Simulation summary

compound & space group & system & functional & remark & result & experimental value \\
\hline
Ga4BaO7 & C2/c, monoclinic & N atom occupying an O lattice site (site 3 of 4), site fraction 1/14 & PBEsol & - & net spin moment of the cell 1 μB; largest spin moment on one atom 0.654 μB & - \\
TiZrSi & I4/mmm, tetragonal & (001) face, t_film = 22.0 Å & PBEsol & - & work function 3.31 eV & - \\
SrSiO3 & Pna21 & (010) surface, 16.9 Å film & HLE17 & - & theoretical band gap 5.15 eV & - \\
Fe4Mn & Fmmm, orthorhombic & (001) face, t_film = 9.9 Å & rMS-RPBEl & - & magnetic moment 2.08 μB per atom & - \\
Co5MnGe3 & P6_3/mcm, hexagonal & Zn atom occupying a Co lattice site (11-fold site), site fraction 1/20 & PET-OMat-S (machine-learned potential) & not the ground state & substitution energy 0.86 eV & - \\
GaMg5Pt4 & C2/m, monoclinic & - & r2SCAN & - & density of states within about 0.4 eV of the Fermi level 0.395 states/eV per atom; energy of mixing from Pt2Mg3 and Pt2Ga3 in the P-3m1 structure -15.21 meV/atom & - \\
alpha-As2Te3 & C2/m & Rh substituting for Te (site 2 of 3), 1 in 18 & HSE06+D3(BJ) & - & theoretical gap between filled and empty levels 0.000 eV & - \\
Nb2TiCN2 & I4/mmm, tetragonal & - & PBEsol+DMFT & - & largest lasting moment of a d shell in the paramagnet 0.093 μB; largest instantaneous moment of a d shell 1.609 μB; mass enhancement of the quasiparticles 1.107 & - \\
KZnP & P63/mmc & (11-20) surface, 8.1 Å film & LDA & - & ionization energy 4.04 eV & - \\
Al3Mo2V2 & R-3m, rhombohedral & neutral missing vanadium atom, 28-atom supercell, elemental reference states & TM & doubtful: it includes the strain energy of another functional's geometry & formation energy 2.21 eV & - \\
Al2SeSTe & Cc, monoclinic & - & PBEsol & - & formation energy -0.77 eV per atom & - \\
triiron silicide & P6_3/mmc, hexagonal & (0001) face, t_film = 6.1 Å & PBEsol & - & mean distance to the nearest neighbour 2.446 Å; distance between the film's outermost nuclei 4.254 Å; shortest distance between two atoms 2.442 Å & - \\
PtCo & - & thin (001)-oriented layer, film thickness ~7 Å & PBEsol+DMFT & - & largest lasting moment of a d shell in the paramagnet 1.268 μB; largest instantaneous moment of a d shell 1.790 μB; mass enhancement of the quasiparticles 3.042 & - \\
ZrHfS2Te2 & C2/m, monoclinic & - & r2SCAN+D3(BJ) & - & formation energy -1.42 eV per atom & - \\
CuYOSe & P4/nmm, tetragonal & Pd atom occupying a Cu lattice site, site fraction 1/8 & vdW-DF3-opt1 & doubtful: it includes the strain energy of another functional's geometry & substitution energy 0.42 eV & - \\
NiNaSO4F & C2/c, monoclinic & - & HSE06 & not the ground state & theoretical widest gap near the Fermi level 5.407 eV; theoretical gap between filled and empty levels 5.407 eV; largest spin moment on one atom 1.777 μB & - \\
Zn2MgSe2Te & P3m1, trigonal & - & HSE06 & - & theoretical widest gap near the Fermi level 1.396 eV; theoretical gap between filled and empty levels 1.396 eV & - \\
L10 IrTa & - & (110) face, t_film = 6.0 Å & PBEsol & - & density of states within about 0.2 eV of the Fermi level 1.129 states/eV per atom & - \\
FeBaTeO6 & P312, trigonal & - & HISS & doubtful: the run may have ended in a false, metastable or unconverged electronic or spin state & largest spin moment on one atom 2.098 μB & - \\
NiNbGe & Pnma, orthorhombic & (100) face, t_film = 12.5 Å & r2SCAN+rVV10 & - & work function 4.87 eV & - \\
MgSc2Zr & P4/mmm & Ti substituting for Zr, 1 in 8 & OFR2 & doubtful: it includes the strain energy of another functional's geometry & substitution energy 0.31 eV & - \\
Pd4Ti3Sb4 & I-42m, tetragonal & - & r2SCAN & doubtful & hole mass (harmonic mean over directions) 0.795 m_e & - \\
Co3MoW2 & Pmm2, orthorhombic & neutral missing Co atom (next to 6 Co, 1 Mo and 5 W), 36-atom supercell, elemental reference states & r2SCAN & - & formation energy 1.58 eV & - \\
Ge3O4 & Pbam & (010) surface, 20.9 Å film & LDA & - & ionization energy 5.92 eV & - \\
Au2Ag & I41/amd & neutral Au vacancy (next to 6 Ag and 6 Au), 24-atom cell, Ag-rich & PBEsol & - & formation energy 0.87 eV & - \\
nickel(II) perrhenate & P-3m1, trigonal & ultrathin sheet, N = 2 layers & HISS & - & ionization energy 10.27 eV & - \\
LT-PtTiGe & - & Ni atom occupying a Ti lattice site, site fraction 1/8 & rev-vdW-DF2 & doubtful: the moment doesn't fit the electron count, so bands are partly filled on this k-mesh & theoretical widest gap near the Fermi level 0.229 eV; theoretical gap between filled and empty levels 0.000 eV & - \\
AlB2-type molybdenum diboride & - & neutral C interstitial, Mo-rich environment, 24 atoms per supercell & r2SCAN+rVV10 & doubtful: it includes the strain energy of another functional's geometry & formation energy 4.57 eV & - \\
Ru5Co3 & P3m1 & - & PET-OMat-S (machine-learned potential) & - & shear modulus (Hill average) 137.7 GPa; Young's modulus (Hill average) 346.9 GPa; elastic constant C11 446.2 GPa; elastic constant C12 153.0 GPa; elastic constant C13 130.2 GPa; elastic constant C33 443.0 GPa & - \\
tetragonal silicon(IV) sulfide & - & Ir atom occupying a Si lattice site, site fraction 1/8 & LDA & - & net spin moment of the cell 1 μB; largest spin moment on one atom 0.416 μB & - \\
Ca3Ga5 & P21/m & neutral Ca vacancy (next to 4 Ca and 11 Ga), 32-atom cell, Ga-rich & SevenNet-0 (machine-learned potential) & - & formation energy 0.36 eV & - \\
HgSe & Pnma & neutral Hg interstitial, 32-atom cell & HSE06+D3(BJ) & - & theoretical widest gap near the Fermi level 0.383 eV; theoretical gap between filled and empty levels 0.383 eV & undoped HgSe (F-43m): band gap 0.0 eV (zero-gap material) \\